DFT results

hybrid DFT (HSE06) predicts that one added water molecule (whole or as two hydroxyls) in amorphous InGaZnO4 (mean over sites beside voids, Fermi level at the conduction band minimum, against water vapour) (remark: a learned potential made the glass; not checked against measurements, and a related check on crystals missed; without dispersion) has a formation energy (charge 0, as two hydroxyls) of -0.83 eV and a formation energy (charge 0, as a whole molecule) of -0.49 eV. RPBE//rev-vdW-DF2 gives C2/δ-Ni2Si(100) (Ni-terminated, axes b < a < c) (remark: the same calculation in rev-vdW-DF2 missed its lab check) a formation energy with CH4(g) and H2(g) as reference states of 4.37 eV.